{"compound": "m-ZrO2", "system": "substitutional copper impurity at the zirconium site, charge -2, spin 1/2, about C1 symmetry, nucleus: Zr with 7 O at 1.99 to 2.29 Å, 3.75 Å from the atom with the most spin", "method": "HSE06", "remark": "hardly checked against measurements for such a metal; the isotropic part lacks core polarization", "⁹¹Zr anisotropic hyperfine coupling constant b (A∥ = a + 2b) [MHz]": -0.77}